DFT results

rhombohedral KErTe$_2$ [R-3m]
functional: r²SCAN+rVV10
shear modulus μ: 21 GPa
tensile modulus: 53 GPa

Y2Zn15Al2 [R-3m]
functional: r2SCAN meta-GGA
shear modulus μ: 67 GPa
tensile modulus: 162 GPa